DFT results

When a N dopant on an O site (site 1 of 3) in WIr3O8 (space group Cmmm) (substituted fraction x = 1/16) is calculated with r2SCAN+rVV10 (remark: doubtful: it includes the strain energy of another functional's geometry), the substitutional energy is 1.60 eV.
When a neutral S vacancy in a sheet of H2Al2SO3 (32-atom cell) is calculated with vdW-DF-C09 (remark: doubtful), the IP is 4.34 eV.
When ordered Fe3Al0.5In0.5C (space group Fm-3m) is calculated with SevenNet-l3i5 (machine-learned potential), the volume per atom is 11.0 A^3/atom.
When a freestanding sheet of LiSbO2 (space group P4mm) (4-layer-thick film) is calculated with DFT-LDA (remark: doubtful), the E_vac − E_CBM is 4.41 eV.